First-principles data

| Crystal | Space group | Case | Method | Work function φ [eV] |
|---|---|---|---|---|
| Ca2LaGe4 | Immm | (017)-oriented surface | r2SCAN | 3.34 |